Simulation summary

[r2SCAN+D3(BJ)] C2N2O2Se (Pnma), at 1 GPa: cell volume per atom = 14.4 A^3/atom
[r2SCAN meta-GGA] CaPdPO6 (P312): cell volume per atom = 11.4 A^3/atom
[r2SCAN+SOC] Nb5Mo4 (P-3m1): cell volume per atom = 16.8 A^3/atom
[rVV10] CH8N4O4Te (P-1), -2% (100) biaxial strain: cell volume per atom = 9.4 A^3/atom
[PBEsol+DMFT] HfRhP (Pnma): computed band gap = 0.00 eV
[MVS] Ag2MnSeO6 (R3), ↑↑ spin arrangement: magnetic moment per atom = 0.30 μB per atom
[HSE06+D3] C8H6N2S6 (P21/c), at 0.5 GPa: computed band gap = 1.13 eV
[DFT (PBEsol)] Na2ZrF6 (disodium hexafluorozirconate) (P-31m): unit cell dimension a = 5.505 angstrom, unit-cell edge length c = 4.807 angstrom, volumetric mass density = 3.306 g/cm³, mean nearest-neighbour distance = 2.081 angstrom
[HSE06+BSE] NaInHfF6 (P312), +2% (10-10) biaxial strain: binding energy of the lowest Q = 0 exciton = 1.282 eV, excitation energy of the lowest-lying bright excitonic state = 4.378 eV, refractive index at 589 nm including excitonic effects = 1.742
[WC] Hg3ZnTe4 (Pc): cell volume per atom = 32.2 A^3/atom
[r2SCAN meta-GGA] La4AgSe7 (C2/m): volumetric mass density = 5.897 g/cm³, mean nearest-neighbour distance = 2.815 angstrom, unit cell dimension a = 15.81 angstrom, b-axis length = 5.116 angstrom, unit-cell edge length c = 11.01 angstrom, angle β between the conventional lattice vectors a and c = 129.7 °
[r2SCAN meta-GGA] Pt4Ag3Sn (I4/mmm): computed band gap = 0.00 eV
[rev-vdW-DF2] PbS (lead(II) sulfide) (P63mc), +1% (0001) biaxial strain: computed direct gap E_g,dir = 0.197 eV [experiment: unstrained PbS (rocksalt, Fm-3m): smallest direct gap 0.41 eV (300 K, direct)]
[r2SCAN meta-GGA] CdHg3Te4 (I-42m), +2% (100) biaxial strain: computed band gap = 0.00 eV
[DFT (PBEsol)] YAuO2 (P63/mmc), +3% uniaxial strain along [11-20], other dimensions held: total (electronic + ionic) dielectric constant = 12.6
[DFT-LDA] Cs2SCl4Br2 (I4/mmm): cell volume per atom = 27.5 A^3/atom